DFT results

(0001) Mg2Ni2Sn surface (#164), without spin polarization by r2SCAN+rVV10 -> surface energy 1.1 J/m2
AlOF (Pnma), (101) surface by r2SCAN+rVV10 -> surface energy 1.2 J/m2
GdCr3(BO3)4 (R32), (31-42) surface by r2SCAN+U (remark: may be polar) -> surface energy 1.6 J/m2
(112) HfZrTi2Sb2 surface (#107) by r2SCAN -> surface energy 1.3 J/m2
(114) Sc3Pd4Ge4 surface (#71) by r2SCAN+rVV10 -> surface energy 1.6 J/m2
(211) Ba8HfTi7O24 surface (#107) by r2SCAN+rVV10 (remark: may be polar) -> surface energy 1.6 J/m2
(10-12) V3GeC2 surface (#194) by r2SCAN -> surface energy 1.8 J/m2
(10-11) Hf2TaMn3 surface (#194) by r2SCAN -> surface energy 2.3 J/m2
Gd2CuO4 (gadolinium cuprate) (#139), (103) slab by r2SCAN (remark: may be polar) -> surface energy 1.2 J/m2
(013) HoTiFe8Co3 surface (#44) by r2SCAN -> surface energy 2.3 J/m2
(001) Mn2CrO4 surface (#15) by r2SCAN -> surface energy 1.2 J/m2
(010) Sc11Rh4In9 surface (#65) by r2SCAN+rVV10 -> surface energy 1.6 J/m2
spinel CdAl2O4 (Fd-3m), (311) surface by r2SCAN -> surface energy 1.4 J/m2
(20-21) TbPtIn surface (#189) by r2SCAN -> surface energy 1.2 J/m2
(051) K4NaTa5O15 surface (#25) by r2SCAN (remark: may be polar) -> surface energy 1.4 J/m2
Y5Pt3 (P63/mcm), (11-22) surface by r2SCAN -> surface energy 1.0 J/m2